First-principles data

gas-phase reaction BeMe2 → BeMe + Me
functional: ωB97M(2)//PBE0-D3(BJ)
remark: not checked against measurements
bond dissociation enthalpy (BDE) at 298 K: 390.0 kJ/mol

gas-phase reaction Ti(NMe2)4(OMe2) → Ti(NMe2)4 + Me2O
functional: ωB97M(2)//PBE0-D3(BJ)
remark: not checked against measurements; a ligand is only loosely held
bond dissociation enthalpy (BDE) at 298 K: 12.9 kJ/mol

the gas-phase reaction SeCl(OiPr) → SeCl + OiPr
functional: ωB97M(2)//PBE0-D3(BJ)
remark: not checked against measurements
bond dissociation enthalpy (BDE) at 298 K: 246.2 kJ/mol

the gas-phase reaction Fe(cod)(CO)3 → Fe(CO)3 + cod, cod: 1,5-cyclooctadiene
functional: ωB97M-V//PBE0-D3(BJ)
remark: not checked against measurements; unsure, as CCSD(T) disagrees
bond dissociation enthalpy (BDE) at 298 K: 185.5 kJ/mol
ΔG (298 K, 1 bar): 118 kJ/mol
ΔG (500 K, 1 bar): 71 kJ/mol
ΔG (700 K, 1 bar): 26 kJ/mol

gas-phase reaction Co(iPr-fmd)3 → Co(iPr-fmd)2 + iPr-fmd, iPr-fmd: N,N'-diisopropylformamidinato
functional: ωB97M(2)//PBE0-D3(BJ)
remark: not checked against measurements; the functionals disagree widely; far from the other functionals
bond dissociation enthalpy (BDE) at 298 K: 248.2 kJ/mol

gas-phase reaction Hf(CF3)Cl3 → Hf(CF3)Cl2 + Cl
functional: r2SCAN-D4//PBE0-D3(BJ)
remark: not checked against measurements; a species has a lower, rearranged form
bond dissociation enthalpy (BDE) at 298 K: 523.8 kJ/mol

the gas-phase reaction Pd(dmp)2 → Pd(dmp) + dmp, dmp: 3-dimethylaminopropyl
functional: ωB97M-V//PBE0-D3(BJ)
remark: not checked against measurements; unsure, as CCSD(T) disagrees
bond dissociation enthalpy (BDE) at 298 K: 333.5 kJ/mol
ΔG (298 K, 1 bar): 258 kJ/mol
ΔG (500 K, 1 bar): 206 kJ/mol
ΔG (700 K, 1 bar): 155 kJ/mol

gas-phase reaction Cr(C2Me2)(CO)5 → Cr(CO)5 + butyne, C2Me2: 2-butyne, butyne: 2-butyne
functional: CCSD(T)//PBE0-D3(BJ)
remark: the program warned about an electronic state
bond dissociation enthalpy (BDE) at 298 K: 109.7 kJ/mol

gas-phase reaction AlH3(NMe3) → AlH3 + NMe3
functional: r2SCAN-D4//PBE0-D3(BJ)
remark: this method missed its lab check
bond dissociation enthalpy (BDE) at 298 K: 139.1 kJ/mol

gas-phase reaction Sn(dmap)2 → Sn(dmap) + dmap, dmap: 1-dimethylamino-2-propoxo
functional: PBE0-D3(BJ)
remark: not checked against measurements
bond dissociation enthalpy (BDE) at 298 K: 365.5 kJ/mol
entropy of reaction at 298 K and 1 bar: 230 J/(mol K)

gas-phase reaction IrBr3 → IrBr2 + Br
functional: PBE0-D3(BJ)
remark: not checked against measurements; a ground state's spin is unsure; spin-orbit coupling is treated only roughly
bond dissociation enthalpy (BDE) at 298 K: 208.5 kJ/mol
entropy of reaction at 298 K and 1 bar: 104 J/(mol K)

gas-phase reaction Hf(NMe2)3(SH) → Hf(NMe2)3 + SH
functional: r2SCAN-D4//PBE0-D3(BJ)
remark: not checked against measurements
bond dissociation enthalpy (BDE) at 298 K: 412.9 kJ/mol